With r2SCAN+U, we obtain for Cu3Be2B6O14 in P-43m a min. optical phonon freq. of 112 1/cm.

Calculations on NpWO6 in P4/nmm with r2SCAN+U yield a min. optical phonon freq. of 11 1/cm.

Calculations on CaSnTe2 in Pm with r2SCAN+rVV10 yield a min. optical phonon freq. of 23 1/cm and a highest optical phonon frequency for q → 0 including the nonanalytic term of 181 1/cm.

With r2SCAN+U, we obtain for Al19CrO30 in P1 a min. optical phonon freq. of 100 1/cm.

Calculations on ScVCoB6 in Pbam with r²SCAN yield a min. optical phonon freq. of 167 1/cm, an ω_max(Γ) without LO-TO splitting of 1028 1/cm and an RMS phonon frequency of 571 1/cm.

With r2SCAN+rVV10, we obtain for PbGeTe2 in R3m a min. optical phonon freq. of -20 1/cm and a highest optical phonon frequency for q → 0 including the nonanalytic term of 160 1/cm.

With r2SCAN+U+rVV10, we obtain for TiV2O7 in Pa-3 a min. optical phonon freq. of 62 1/cm, a highest optical phonon frequency for q → 0 including the nonanalytic term of 1056 1/cm and a negative-permittivity bandwidth in the 770–1250 cm⁻¹ range of 248 1/cm.

With r²SCAN, we obtain for Sr4Ga10Ge13 in I-43m a min. optical phonon freq. of 45 1/cm, an ω_max(Γ) without LO-TO splitting of 255 1/cm and an in-phase vibration frequency of Sr and its periodic replicas of 67 1/cm.

Calculations on Bi13O20 in I23 with r²SCAN yield a min. optical phonon freq. of 39 1/cm.

With r2SCAN+rVV10, we obtain for MnSb2S4 in R-3m a min. optical phonon freq. of 40 1/cm.

Calculations on Pb4PoTe3 in Pm-3m with r2SCAN+rVV10 yield a min. optical phonon freq. of 19 1/cm and a highest optical phonon frequency for q → 0 including the nonanalytic term of 112 1/cm.

Calculations on Lu4ScRu3 in P4/mmm with r²SCAN yield a min. optical phonon freq. of 41 1/cm, an ω_max(Γ) without LO-TO splitting of 166 1/cm and an in-phase vibration frequency of Sc and its periodic replicas of 112 1/cm.